Computed values

According to r²SCAN+U, triclinic TaV3O7 (tantalum vanadium oxide) in P1 has a V/N of 10.8 Å³ per atom.
According to r²SCAN, for the best-conducting or the mean polarisation, tetragonal Li4MgHf15N20 (lithium magnesium hafnium nitride) in P4/m has a lowest plasmon energy (best-conducting or mean polarization) of 2.00 eV.